First-principles data

With r²SCAN+rVV10, we obtain for S-site Y in free-standing 2H-MoS₂ single layer a charge state with the lowest formation energy at midgap EF of 0.00 e.
Calculations on the gas-phase reaction ReF6 + NH3 → ReF5(NH2) + HF with ωB97M(2)//PBE0-D3(BJ) (remark: not checked against measurements; spin-orbit coupling is treated only roughly) yield a 298 K reaction enthalpy of -20.9 kJ mol⁻¹.
With r²SCAN+rVV10, we obtain for initially clean m-ZrO₂(1̄11) with an adsorbed HBr density of 0.8 × 10¹⁴ cm⁻² (surface unit cell of 1.33 nm²) (remark: from a provisional projection) an initial mean ICOHP of intact O–Zr backbonds, surface O later bonded to 1 added H of -6.47 eV and an average O-Zr back-bond ICOHP after surface modification (unbroken bonds, surface O with 1 added H) of -3.90 eV.
With r²SCAN ΔSCF on r²SCAN+rVV10 geometries, we obtain for a surface Zn atom (bonded to 4 O; 1.2 Å below the adsorbate-free surface's top heavy atom; one of 3 alike) beside the adsorbed product of the step O-H* + InMe3 → O-InMe2* + CH4 on hydroxyl-covered wurtzite-type ZnO(0001) bearing 5.6 bridge-bonded OH groups per square nanometer (adsorption density 0.92 nm⁻²) (remark: its lab check passed, but had no case like this; the slab has an unscreened polarization field; the slab's own field lowers the top's lines by roughly 0.2 eV against the substrate's; its calibration, in a metal, may not carry over; the product may have lower forms) a Zn 2p3/2 core-electron binding energy (CEBE) from the adsorbate-free substrate's vacuum level on a scale anchored to one measured line of 1024.66 eV.